First-principles data

Calculations on a pair made of a B atom occupying a Si lattice site and a Sn atom occupying a Si lattice site in alpha-quartz SiO2 in P3_221, #154 (charge 0, spin 1/2, about C1 symmetry, nucleus: Si with 4 O at 1.60 to 1.62 Å, 3.44 Å from the atom with the most spin) with r²SCAN on HSE06 geometries (remark: the isotropic part lacks core polarization) yield an isotropic ²⁹Si hyperfine coupling a of 1.71 MHz and an axial ²⁹Si hyperfine coupling b (A∥ = a + 2b) of -0.29 MHz.
With r²SCAN on HSE06 geometries, we obtain for Mo on a lattice site in diamond cubic Si (charge -1, spin 1/2, about D2d symmetry, nucleus: Si with 4 Si at 2.35 to 2.36 Å, 3.87 Å from the atom with the most spin, mean of 8 alike) (remark: the isotropic part lacks core polarization) an isotropic ²⁹Si hyperfine coupling a of 3.41 MHz and an axial ²⁹Si hyperfine coupling b (A∥ = a + 2b) of -1.16 MHz.
With HSE06, we obtain for a Cr atom occupying a Si lattice site in 4H-SiC in P6_3mc, #186 (4H polytype, charge +1, spin 1/2, on the hexagonal site of Si, about C1 symmetry, nucleus: Si with 4 C at 1.88 to 1.90 Å, 3.1 Å from the atom with the most spin, mean of 2 alike) (remark: the isotropic part lacks core polarization) an isotropic ²⁹Si hyperfine coupling a of -28.0 MHz and an axial ²⁹Si hyperfine coupling b (A∥ = a + 2b) of -2.09 MHz.